tetragonal CsMnSe₂ (I4̄m2) | r2SCAN+rVV10 | net spin moment 1.00 Bohr magnetons per atom
YMnPt (Imma) | r2SCAN meta-GGA | net spin moment 0.00 Bohr magnetons per atom
tetragonal W₂N₃ (P4̄m2) | r2SCAN meta-GGA | net spin moment 0.00 Bohr magnetons per atom
CuPdCr4S8 (F-43m) | r2SCAN meta-GGA | net spin moment 0.67 Bohr magnetons per atom
cubic VMnRu₂ (Fm3̄m) | DFT (PBE) | net spin moment 0.98 Bohr magnetons per atom
trigonal Rb₃NaMo₂O₈ (P3̄m1) | r2SCAN meta-GGA | net spin moment 0.00 Bohr magnetons per atom
tetragonal MnNiZn (I4mm) | r2SCAN meta-GGA | net spin moment 1.44 Bohr magnetons per atom
BaSmRu (Pbcm) | DFT (PBEsol) (remark: 4f moments left out) | net spin moment 0.00 Bohr magnetons per atom
simple cubic BaBiO₃ | HSE06 hybrid DFT | net spin moment 0.00 Bohr magnetons per atom
hexagonal Ta₄SiC₃ (P6₃/mmc) | DFT (PBE) | net spin moment 0.00 Bohr magnetons per atom
tetragonal Sr₃Ta₂V₂O₁₂ (P4/mmm) | r2SCAN+U | net spin moment 0.11 Bohr magnetons per atom
tetragonal Co₂(PO₄)Cl (I4₁/amd) | r2SCAN+U+rVV10 | net spin moment 0.00 Bohr magnetons per atom
orthorhombic HgAuSBr (Pbcm) | r2SCAN+rVV10 | net spin moment 0.00 Bohr magnetons per atom
MnCN2 (Pnnm) | r2SCAN meta-GGA | net spin moment 0.00 Bohr magnetons per atom
trigonal Ge₅Sb₄I₁₀ (P3̄m1) | r2SCAN+rVV10 | net spin moment 0.00 Bohr magnetons per atom
tetragonal MoO₂F (P4/mmm) | r2SCAN+rVV10 | net spin moment 0.00 Bohr magnetons per atom